{"compound": "molybdenum mononitride", "space_group": "#62", "system": "S diffusing interstitially, S on the N site with that atom kicked out in the ground state, along the fastest diffusion direction, [010], H2S and H2 at 1 bar each, assuming a dilute solution and no compound formation", "method": "PBEsol + harmonic transition-state theory on rescaled r2SCAN geometries and vibrations", "remark": "not checked against measurements; the defect's cell may have distorted, which slightly raises its energy; the small cell strains the interstitial, raising its energy; the barrier along one axis is at rougher settings; a lower path may have been missed", "log10 permeability in atoms/(m·s) at 100 °C": -101.4, "log10 permeability in atoms/(m·s) at 400 °C": -47.6, "log10 permeability in atoms/(m·s) at 800 °C": -22.6}
{"compound": "freestanding (111)-oriented Hf0.5Zr0.5O2 thin film 6 cation layers thick, cut from the ferroelectric orthorhombic Pca2_1 phase", "system": "P along c, Hf/Zr alternating planes, 1×2, +P face capped with 2 OH⁻ and −P face with 2 H⁺, 2×La_Hf and 1×V_O per 91 Å² cell, dopants in the topmost cation layer at the OH⁻-capped +P face", "method": "r2SCAN+rVV10", "remark": "not checked against measurements; includes a lasting rearrangement of the host", "mean doping-induced bond-vector change in cation layer 1 from the positive polar face [Å]": 0.44, "mean doping-induced bond-vector change in cation layer 2 from the positive polar face [Å]": 0.09, "mean doping-induced bond-vector change in cation layer 3 from the positive polar face [Å]": 0.02, "mean doping-induced bond-vector change in cation layer 4 from the positive polar face [Å]": 0.01, "mean doping-induced bond-vector change in cation layer 5 from the positive polar face [Å]": 0.00, "mean doping-induced bond-vector change in cation layer 6 from the positive polar face [Å]": 0.00}
{"compound": "hydroxylated α-cristobalite SiO2(101) (single silanols, 4.9 OH/nm²)", "system": "reaction O-SiH2(NEt2)* + NH3 → O-SiH(NH2)(NEt2)* + H2 (co-reactant's ligand exchange; following O-H* + SiH2(NEt2)2 → O-SiH2(NEt2)* + HNEt2; the grafted Si is bonded to one O of the surface), lateral cell size 1.63 nm²", "method": "HSE06-D3(BJ)//r2SCAN+rVV10", "calculated pre-reaction bandgap of the thin slab with surface states included [eV]": 6.03, "highest occupied orbital energy E_HOMO of the unreacted slab (vacuum level at zero) [eV]": -6.91, "position of the initial slab's lowest empty electronic state relative to E_vac [eV]": -0.88, "calculated thin-slab Eg at the TS including surface states [eV]": 5.00, "calculated post-reaction bandgap of the thin slab with surface states included and any volatile product desorbed [eV]": 5.06, "energy of the slab's highest occupied state with respect to vacuum after reaction and desorption of any gaseous byproduct [eV]": -5.95}
{"compound": "the reaction Al(CH3)3* → Al(CH3)2* + CH3* on Mo(321) precovered with 6.3 Br per nm²", "system": "1.11 nm² cell", "method": "optB88-vdW//rev-vdW-DF2", "remark": "the same calculation in rev-vdW-DF2 missed its lab check on clean surfaces' barriers", "energy of the activated complex relative to the reactant in the gas phase [eV]": -0.37}
{"compound": "rutile TiO2 with 1 Ti replaced by Dy and 1 by Ta in a supercell of 16 formula units", "system": "lowest-energy configuration in the search, zero-stress geometry, symmetry Cm, a ≤ b along the parent rutile axes", "method": "r2SCAN+rVV10", "remark": "not checked against measurements; the rutile cell can't hold a distortion that may lower it; functionals disagree on how polar it is; the cell is polar, so this may be a frozen ferroelectric's response; undoped rutile TiO2 comes out much too soft; includes local shifts around the defects", "ionic contribution to the polarization based on formal charges [μC cm⁻²]": 8.2}
{"compound": "hydroxylated monoclinic HfO2(001) with 7.6 bridging OH/nm²", "system": "reaction O-H* + HfCl4 → O-HfCl3* + HCl (first ligand exchange), lateral cell area of 1.06 nm²", "method": "rev-vdW-DF2//r2SCAN+rVV10", "remark": "r2SCAN+rVV10 missed its lab check on barriers; a higher saddle may lie on the way; a lower path may exist; the saddle covers only a later part of the step; the saddle covers only part of the step", "reverse activation barrier measured from the adsorbed final state [eV]": 0.64}
{"compound": "gas-phase dissociation Se(NH2)(OtBu)⁻ → Se(OtBu)⁻ + NH2", "method": "ωB97M-V//ωB97X-D3(BJ)", "remark": "not checked against measurements", "fragmentation energy at 0 K [eV]": 1.01}
{"compound": "gaseous LaEt3", "system": "name: triethyllanthanum", "method": "B2GP-PLYP-D3(BJ)//ωB97X-D3(BJ)", "remark": "not checked against measurements", "vertical ionization energy [eV]": 7.38, "adiabatic ionization energy [eV]": 6.52, "adiabatic electron affinity (AEA) [eV]": 0.18, "anion vertical electron detachment energy (VEDE) [eV]": 0.57}
{"compound": "zirconium disilicide", "space_group": "#63", "system": "free-standing 0.42 nm diameter [001] nanowire, 3 atoms per unit cell, composition ZrSi2", "method": "PBEsol on rescaled r2SCAN geometries", "remark": "this method missed its lab check on elements' work functions", "electron work function [eV]": 3.95}
{"compound": "gaseous NbCl4(OSiMe3)⁻", "system": "doublet, anion of: tetrachloro(trimethylsiloxo)niobium", "method": "ωB97X-D3(BJ)", "widest Cl–Nb–O angle [degrees]": 120}
{"compound": "Ga2O3 (amorphous)", "system": "H atom (of a hydroxyl; nearest O at 0.966 and 2.57 Å; its O has Ga at 1.96 Å (which has 5 O), Ga at 1.97 Å (6 O), Ga at 2.33 Å (5 O)) at interstitial H (charge -1; as a hydroxyl; nearest metals Ga at 2.5 Å, Ga at 2.6 Å, Ga at 2.9 Å, Ga at 3.2 Å and Ga at 3.2 Å)", "method": "r2SCAN meta-GGA", "remark": "such values missed their lab check, which had only other elements; a learned potential made the glass; it may ionize in a larger cell; metals trap two of the electrons", "²H QCC (C_Q) [MHz]": 0.295, "electric field gradient asymmetry parameter": 0.05}
{"compound": "amorphous In-Ga oxide (In:Ga = 2:1)", "system": "O atom (neighbours Ga at 1.87 Å (which has 4 O), Ga at 1.91 Å (4 O), In at 2.33 Å (6 O), In at 2.37 Å (7 O); 3.96 Å from the defect) at an O vacancy (charge 0; the missing O was bonded to 3 In and 1 Ga; nearest metals In at 2.0 Å, In at 2.1 Å, In at 2.1 Å, Ga at 2.3 Å and Ga at 4.0 Å)", "method": "r2SCAN with half a core hole", "remark": "such values missed their lab check; a learned potential made the glass; it may ionize in a larger cell", "change in oxygen K-edge X-ray absorption onset energy from that of the same atom without the defect [eV]": 0.53, "O K-edge absorption centroid shift relative to the same atom without the defect [eV]": 0.24}
{"compound": "oxidative addition reaction Rh(CH2CHCH2)(CO)2 + SiHCl3 → RhH(CH2CHCH2)(SiCl3)(CO)2 in the gas phase", "method": "ωB97M-V//ωB97X-D3(BJ)", "remark": "this method missed its lab check on transition metals' reaction enthalpies; a species has a lower, rearranged form", "ΔH of reaction at 298 K [kJ mol⁻¹]": -50.5, "reaction free energy ΔG at 100 °C and 1 bar [kJ mol⁻¹]": 15.5, "reaction free energy ΔG at 200 °C and 1 bar [kJ mol⁻¹]": 33.8, "reaction free energy ΔG at 300 °C and 1 bar [kJ mol⁻¹]": 52.0, "reaction free energy ΔG at 400 °C and 1 bar [kJ mol⁻¹]": 70.1}
{"compound": "shorted SrRuO3(001)/PbTiO3(001)/SrRuO3(001) MFM stack (tetragonal P4mm ferroelectric, SrO electrode termination)", "system": "17 cation planes thick, ending in TiO2, cubic perovskite SrRuO3 strained to fit the film, abrupt single-domain model, with Nb in place of all the outermost cations at its top interface, polarized away from the top interface, reached by spontaneous reversal from the opposite polarity", "method": "LDA on r2SCAN+rVV10 geometries", "remark": "not checked against measurements; sensitive to the k-mesh; carriers spilled into the film in r2SCAN+rVV10, so barriers and fields reflect a pinned band edge, not the interface", "Ez in the film (+z along the out-of-plane polarization) [MV/cm]": -1.6}
{"compound": "silicon", "system": "(Bi_Si + N_i) complex, lowest-energy configuration for each charge state", "method": "DD-r2SCAN", "relaxation volume of the defect with charge 0 [Å3]": 23.0, "lowest (most negative or least positive) strain derivative of the formation energy among defect orientations, (001) biaxial tension, q = 0 [meV/%]": -210, "largest (most positive or least negative) strain derivative of the formation energy among defect orientations, (001) biaxial tension, q = 0 [meV/%]": -121, "dE_f/dε for uniaxial stress ∥ [110] (ε > 0 in tension, q = 0, min. over orientations) [meV/%]": -142, "maximum ∂E_form/∂ε over orientations, uniaxial tension along [110] with lateral relaxation, charge state 0 [meV/%]": -27}
{"compound": "gas-phase protolysis AlH(CH3CH(CH3)O)(CH3) + H2 → AlH2(CH3CH(CH3)O) + CH4", "method": "CCSD(T)//ωB97X-D3(BJ)", "remark": "the same calculation in ωB97M-V missed its lab check on activation energies", "singlet TS enthalpy relative to isolated reactants (T = 298 K) [kJ mol⁻¹]": 139.0}
{"compound": "the reaction Ni(EtCp)2(g) + 2 SiH3CH3(g) → NiSi2(s) + 2 cyclo[C(CHCH3)CHCHCHCH](g) + 3 H2(g) + 2 CH4(g)", "method": "RPBE//rev-vdW-DF2", "remark": "this method missed its lab check, putting depositions too far uphill", "reaction energy (electronic) [eV]": -0.54, "Gibbs reaction energy at 200 °C, all gases at 1 bar each [eV]": -3.09, "Gibbs reaction energy at 300 °C, all gases at 1 bar each [eV]": -3.56, "Gibbs reaction energy at 400 °C, all gases at 1 bar each [eV]": -4.03}
{"compound": "amorphous indium zinc oxide with an atomic In:Zn ratio of 1:2", "system": "In atom (bonded to 6 O; 3.20 Å from the defect) at an O vacancy with one H 2.9 Å away (charge -1; as H on metal; the missing O was bonded to 4 Zn; the metals nearest to the vacant site are Zn at 1.5 Å, Zn at 1.6 Å, Zn at 1.8 Å, Zn at 2.3 Å and Zn at 3.2 Å)", "method": "LAK on r2SCAN geometries", "remark": "such values missed their lab check, which had only other elements; a learned potential made the glass; it may ionize in a larger cell; metals trap two of the electrons, and in HSE06 such forms are almost never as stable as charge +1", "indium-115 quadrupolar coupling C_Q [MHz]": 151}
{"compound": "rutile magnesium fluoride", "system": "Nb_Mg center", "method": "r2SCAN meta-GGA", "net atomic charge of Nb from Bader analysis, defect charge state +3 [e]": 3.20, "net atomic charge of Nb from Bader analysis, defect charge state +2 [e]": 2.77, "net atomic charge of Nb from Bader analysis, defect charge state +1 [e]": 2.24, "net atomic charge of Nb from Bader analysis, defect charge state 0 [e]": 1.63}
{"compound": "the gas-phase ligand exchange Ni(acac)2 + Al(CH3)3 → Ni(acac)(CH3) + Al(acac)(CH3)2", "system": "acac: acetylacetonate", "method": "PBE0-D3(BJ)//ωB97X-D3(BJ)", "remark": "not checked against measurements; a ground state's spin is unsure", "ΔHTS (T = 298 K, triplet, step 2/2, rel. to separated reactants) [kJ mol⁻¹]": -44.3}
{"compound": "4H-SiC(11-20), bare", "system": "etch step CCl4(g) → CCl3 (on 1 Si) + Cl (on 1 Si), where the CCl3 is held only through its Cl, with no bond from its C to the surface (CCl4 breaking its C-Cl bond), A = 1.07 nm² per surface cell", "method": "HSE06-D3(BJ)//r2SCAN+rVV10", "remark": "not checked against measurements; a far lower form of the product probably exists", "E(product) − E(separated reactants) [eV]": -1.14}
{"compound": "a single W adatom on Ir(110)", "method": "DFT (PBEsol)", "ΔEex (exchange with a surface atom) [eV]": -0.638}
{"compound": "normal spinel magnesium aluminate", "system": "Co_i center", "method": "r2SCAN with HSE06 band edges", "remark": "a lower state may be missing; less sure for a partly filled d or f shell; an unsure finite-size correction; the host's gap may be too narrow", "triple donor level (3+/2+) above Ev [eV]": 1.54, "triple donor level (3+/2+) below Ec [eV]": 5.64}
{"compound": "zinc-blende GaAs", "space_group": "F-43m", "system": "Mo on Ga's site, net spin 1 μB at charge 0 and 0 μB at charge -1", "method": "HSE06 hybrid DFT", "remark": "the spin is unsure; such barriers missed their lab check, and real ones can be far lower", "electron capture barrier Eb (classical, CCD, initial charge state q = 0) [eV]": 0.01, "non-radiative electron-capture barrier by Marcus theory, starting from charge state 0 [eV]": 0.01}
{"compound": "amorphous In-Ga-Zn-O (In:Ga:Zn = 2:1:2)", "system": "In atom (neighbours O at 2.05, 2.17, 2.17 and 2.28 Å; H at 1.77 Å; nearest metal Zn at 2.99 Å; 1.77 Å from the defect) at an O vacancy with one H 2.2 Å away (charge -1; as H on metal; the missing O was bonded to 3 In and 1 Ga; the metals nearest to the vacant site are Ga at 1.6 Å, In at 2.2 Å, In at 2.5 Å, In at 2.5 Å and Ga at 3.4 Å)", "method": "r2SCAN ΔSCF", "remark": "not checked against measurements; a learned potential made the glass; it may ionize in a larger cell; metals trap two of the electrons, and in HSE06 such forms are almost never as stable as charge +1; without the cell's charged background, about 0.2 eV higher per unit of positive charge", "In 3d core-level binding energy shift relative to the In average in the defect-free film [eV]": -0.08}
{"compound": "initially bare ZrN(100), after replacing 4.8 N per nm² by 3 F each", "system": "reaction N(surface) + 3 HF(g) → 3 F(surface) + NH3(g), A = 0.84 nm² per surface cell", "method": "r2SCAN+rVV10", "remark": "not checked against measurements; a rebuilt layer, which a real surface needn't reach; its electronic state is in doubt", "mean differential reaction energy over the range from zero to this coverage [eV]": -4.30, "mean ΔE_rxn from 2.4 nm⁻² up to this coverage [eV]": -3.89}
{"compound": "cuprite (copper(I) oxide)", "system": "(N_O + Zn_Cu) complex, charge 0, atom: N with 3 Cu at 1.82 Å and 1 Zn at 1.83 Å, part of the defect", "method": "r2SCAN meta-GGA", "net Bader charge on N in the ground state [e]": -1.22}
{"compound": "ordered Hf0.5Zr0.5O2", "space_group": "#7", "system": "Sb_Hf center, polar orthorhombic phase, Hf and Zr in alternate (001) planes, charge 0, spin 1/2, about C1 symmetry, nucleus: Zr with 7 O at 2.05 to 2.31 Å, 3.6 Å from the atom with the most spin", "method": "HSE06 hybrid DFT", "remark": "this charge is never the stable one; the isotropic part is numerically unsure by about 3 MHz; the isotropic part lacks core polarization", "isotropic component of the ⁹¹Zr hyperfine tensor [MHz]": 3.46}
{"compound": "HfSiO4", "space_group": "I41/amd", "system": "Ni on Hf's site, net spin 3 μB at charge +1 and 2 μB at charge 0", "method": "HISS", "remark": "such values missed their lab check", "Eem^vert (e⁻ capture, initial q = +1) [eV]": 6.00, "E_abs for electron photoemission to the conduction band from q = 0 (vertical) [eV]": 8.03, "vertical photoluminescence energy for hole capture at charge 0 [eV]": 0.18, "E_abs for hole photoemission to the valence band from q = +1 (vertical) [eV]": 2.21}
{"compound": "reaction SiH2Cl2* → SiH2Cl* + Cl* on Si-terminated PtSi(011) (axes b < a < c) precovered with 3.8 CH2CHCH2 per nm²", "system": "lateral cell area: 1.58 nm²", "method": "harmonic transition-state theory on r2SCAN+rVV10//rev-vdW-DF2", "remark": "the same calculation in rev-vdW-DF2 missed its lab check on clean surfaces' barriers; the barrier may be too high, as the path starts above the reactants' lowest state; the layer rearranges into a higher form than its reference, and a lower one may exist", "log10 of the forward rate constant in s⁻¹ at 200 °C": -1.8, "log10 of the forward rate constant in s⁻¹ at 300 °C": 0.5, "log10 of the forward rate constant in s⁻¹ at 400 °C": 2.2, "300 °C reverse rate constant per site at unit coverages, log10(k/s⁻¹)": -4.3, "log10(sr) at 300 °C, with sr the reactive sticking coefficient without blocking by the layer": -11.6}
{"compound": "adsorbate-free rutile-type TiO2(110)", "system": "ligand transfer O* + TiF4 → O-TiF3* + F*, which hands F to a top Ti atom (originally bonded to 5 O), A = 1.15 nm² per surface cell", "method": "r2SCAN+rVV10", "remark": "sensitive to the slab's thickness", "r(F–Ti) for the newly formed bond, product [Å]": 1.77, "r(Ti–O) for the newly formed bond, product [Å]": 2.27}
{"compound": "hydroxylated hexagonal La2O3(0001), with 10.0 OH per nm²", "system": "reaction O-H* + HfCp(NMe2)3 → O-Hf(C5H5)(NMe2)2* + HNMe2 (first ligand exchange), lateral cell size 1.20 nm²", "method": "r2SCAN+rVV10", "remark": "includes a rearrangement of the surface", "ZPE correction to the pre-reaction adsorption energy [eV]": 0.06}